Simulation summary

| Crystal | System | Theory | Remark | E_b(S) at constant q = +2 (vs. free S atom, E_b > 0 means bound) [eV] | E_bind of S (isolated-atom reference, positive = stable against loss of the atom), E_F at the amorphous InGaZnO4 VBM [eV] | Sulfur binding energy (positive when bound, relative to the free atom) for a midgap Fermi level in amorphous InGaZnO4 [eV] |
|---|---|---|---|---|---|---|
| an O vacancy with added S near the interface of amorphous Al2O3 on amorphous InGaZnO4 | 2.4 Å into the amorphous InGaZnO4 from interface 1 | r2SCAN meta-GGA | one site in one model; a nearby site is lower; a lower state of another sort isn't counted; a lower structure may be missing; includes a wider rearrangement of the stack; not checked against measurements | 3.21 | 3.21 | 3.21 |